Calculated properties

Crystal  Symmetry  Case  Method  Remark  Result
Si2N2O  Cmc21  Al on Si's site next to a vacancy of N, charge -1, spin 1/2, about C1 symmetry, nucleus: O with 2 Si at 1.62 to 1.65 Å, 3.69 Å from the atom with the most spin  DD-PBE0 on HSE06 geometries  -  ¹⁷O isotropic hyperfine coupling constant -35.6 MHz; b(¹⁷O) in A∥ = a + 2b -2.94 MHz; ¹⁷O quadrupole coupling constant -5.56 MHz; spin density integrated over the atom's Voronoi cell 0.021 electrons
(101) face of alpha-cristobalite SiO₂ carrying 4.9 hydroxyls per square nanometre as single silanols  -  O atom (in ClMoO2; bonded to Mo; accepting an H bond from O; one of 2 alike) of the adsorbed product of the step O-SiMe3* + MoO2Cl2 → O-MoO2Cl* + SiMe3Cl (earlier: SiMe3(NMe2) binds at O-H and loses NMe2 as HNMe2), surface concentration Γ = 0.61 nm⁻²  r²SCAN ΔSCF on r²SCAN+rVV10 geometries  not checked against measurements; the product may have lower forms  O 1s binding energy shift relative to O bonded to Mo in gas-phase MoO₂Cl₂ -1.17 eV; initial-state O 1s chemical shift referenced to Mo-bonded O in the free MoO₂Cl₂ molecule -0.44 eV; core-hole screening part of the O 1s CLS relative to O bonded to Mo in an isolated MoO₂Cl₂ molecule -0.73 eV
aqueous conversion of [VOCl(H2O)4]⁺ (distorted octahedral, doublet) to [VOCl(H2O)3]⁺ (square pyramidal, doublet)  -  any H2O consumed or released counted as liquid water  r²SCAN-D4/SMD//B3LYP-D4 with no outer waters  not checked against measurements  standard Gibbs free energy change at 25 °C 12.9 kJ mol⁻¹
gas-phase reaction ZnCl(NHiPr) → ZnHCl + HN=CMe2  -  -  CCSD(T)//PBE0-D3(BJ)  not checked against measurements  enthalpy change of the reaction at 298 K 94.5 kJ mol⁻¹
amorphous phase of In-Ga-Zn-O with 3:2:1 cation stoichiometry  -  O atom (bonded to 2 In, 1 Ga and 1 Zn; 3.90 Å from the defect) at interstitial H (charge -1; as a hydroxyl; nearest metals Zn at 2.3 Å, Ga at 2.5 Å, In at 2.7 Å, In at 2.7 Å and In at 2.7 Å)  r²SCAN  such values missed their lab check; a learned potential made the glass; it may ionize in a larger cell; metals trap two of the electrons, and in HSE06 such forms are almost never as stable as charge +1; includes a lasting rearrangement of the glass; the sign means little, as η is near 1  electric quadrupole coupling constant C_Q of the O-17 nucleus -1.20 MHz; electric field gradient asymmetry parameter 0.91
unsupported (100) nanosheet comprising 6 cationic layers of orthorhombic Pca21-Hf₀.₅Zr₀.₅O₂  -  polar axis: c, cation order: alternating Hf/Zr planes, biaxial strain: -3%, adsorbates: none  HSE06 on r²SCAN+rVV10 geometries  not checked against measurements  surface energy (mean of both faces, relative to the equally strained crystal) 1.5 J m-2; energy relative to the unstrained bulk monoclinic (P21/c) phase 522.2 meV per cation; energy of the equally strained parent crystal relative to the unstrained bulk monoclinic (P21/c) phase 151.7 meV per cation; vacuum level difference between the polar faces (positive minus negative) -0.18 eV
W  Im-3m  free-standing 1.35 nm thick (110) film, 6 atomic layers  PBEsol + non-self-consistent spin-orbit coupling on rescaled r²SCAN geometries  -  electronic density of states at the Fermi energy, N(EF) 0.587 states/(eV atom)
gaseous RuF5  -  -  PBE0-D3(BJ)  -  μ 0.65 D; HOMO eigenvalue -10.56 eV; computed ε_LUMO − ε_HOMO 4.54 eV; zero-point vibrational correction 30.4 kJ mol⁻¹; molar entropy under standard conditions of pressure, 298 K 356 J/(mol K); harmonic IR peak position of the most intense band 731 cm⁻¹
amorphous phase of In-Ga-Zn-O with 5:1:6 cation stoichiometry  -  Zn atom (bonded to 4 O; to 5 O without the defect; 2.61 Å from the defect) at an O vacancy (charge +2; the missing O was bonded to 2 In and 2 Zn; nearest metals In at 2.5 Å, Zn at 2.6 Å, Zn at 2.6 Å, Zn at 2.6 Å and In at 2.7 Å)  LAK on r²SCAN geometries  such values missed their lab check; a learned potential made the glass  nuclear quadrupole coupling constant C_Q of ⁶⁷Zn 35.0 MHz
amorphous Al₂O₃ with 7.2 OH/nm²  -  bis(ethylbenzene)molybdenum adsorbed on a full inhibitor layer of (dimethylamino)trimethylsilane (bound by SiMe3(NMe2) + H* → SiC3H9* + C2H7N; 2.7 per nm²), cell footprint 1.11 nm²  transition-state theory on rev-vdW-DF2//r²SCAN+rVV10  not checked against measurements; crowded by its periodic images; one patch of a glass that a learned potential made; the slab has a lower form; with estimated vibrations  Arrhenius Ea for molecular desorption at 250 °C 0.65 eV; decadic logarithm of the molecular desorption rate constant in s⁻¹ at 150 °C 10.7; decadic logarithm of the molecular desorption rate constant in s⁻¹ at 250 °C 12.2
ruthenium aluminide  Pm3̄m, #221  free-standing (100) nanofilm (thickness 0.45 nm), 3 atomic planes thick, aluminum outermost on each side  RPBE on rescaled r²SCAN geometries  not checked against measurements  energy ΔE above the bulk crystal at T = 0 K with Al metal as the reservoir for atoms in excess of stoichiometry 0.342 eV/atom; surface energy per nominal area at 0 K (excess atoms referenced to Al metal) 0.90 J m-2
SiH₃N(CH₃)₂ adsorbed on the Mo(321) surface  -  -  RPBE//rev-vdW-DF2  the same calculation in rev-vdW-DF2 missed its lab check on binding energies; some starts fell apart, so it may be short-lived  ΔG of adsorption at 200 °C and a pressure of 10 Pa, harmonic adsorbate model -0.31 eV; ΔG of adsorption at 300 °C and a pressure of 10 Pa, harmonic adsorbate model -0.01 eV; ΔG of adsorption at 400 °C and a pressure of 10 Pa, harmonic adsorbate model 0.28 eV
a-SiBCN containing 8 at.% H (Si₂₈B₂₄N₅₄C₈H₁₀ cell)  -  one CO molecule, at the bottleneck window of one cell, a ring made up of 3 Si, 4 B, 1 C and 6 N, centered 1.56 Å from the nearest atom of the guest-free glass, shortest contact r(O···H) = 1.86 Å  r²SCAN on r²SCAN+rVV10 geometries  not checked against measurements; the glass is a bond-switching model; for the intact gas, which may also react with the glass  Ea for permeation (highest transition state on the easiest route through the glass vs. the free gas) 1.98 eV; activation energy for diffusion, from the most stable site to the top of the easiest path through the glass 2.14 eV
MgPt₅As  P4/mmm, #123  r2SCAN-relaxed structure  r²SCAN  -  areal ballistic conductance for transport normal to the (001) plane 0.421 ×10¹⁵ S/m²; areal ballistic conductance for transport normal to the (100) plane 0.453 ×10¹⁵ S/m²; areal ballistic conductance for transport normal to the (110) plane 0.463 ×10¹⁵ S/m²; areal ballistic conductance for transport normal to the (101) plane 0.458 ×10¹⁵ S/m²; areal ballistic conductance for transport normal to the (111) plane 0.465 ×10¹⁵ S/m²
bare monoclinic HfO2(-111)  -  one impact of a neutral 25 eV Ar atom, incident along the normal, aimed at a point 0.1 Å from the middle of the widest gap between the top atoms, on a line that passes 0.30 Å from O 2.0 Å below the top and 1.78 Å from Hf 1.5 Å below the top, slab at 0 K, at the moment of the greatest force on the projectile  r²SCAN  not checked against measurements; one trajectory, not a mean  PE vs. resting slab + distant projectile 13.88 eV
hydroxylated w-ZnO(0001) with a bridging OH coverage of 5.6 nm⁻²  -  surface Zn atom (bonded to 4 O, and to O of the adsorbate; 1.1 Å below the adsorbate-free surface's top heavy atom) beside reacted acetic acid (split into C2H3O2 (on Zn) and H (on O)), surface concentration Γ = 0.92 nm⁻²  HSE06 ΔSCF on r²SCAN+rVV10 geometries  the slab has an unscreened polarization field; the slab's own field lowers the top's lines by roughly 0.2 eV against the substrate's; its calibration, in a metal, may not carry over; other products may be lower  EB(Zn 2p3/2) (adsorbate-free surface E_vac = 0, calibrated to one experimental line) 1024.35 eV